DFT results

Calculations on a substrate-free HfO2 film with a thickness of 6 cation layers, cut parallel to the (001) plane of the polar Pca21 crystal (polar axis c, with 1 × (O²⁻ added on the positive face and O²⁻ taken off on the negative face) per 26 Å² cell, faces named by its polarization as cut) with HSE06 on r2SCAN+rVV10 geometries (remark: not checked against measurements) yield an energy of the crystal that it was cut from relative to the bulk monoclinic (P21/c) phase of 72.4 meV per cation.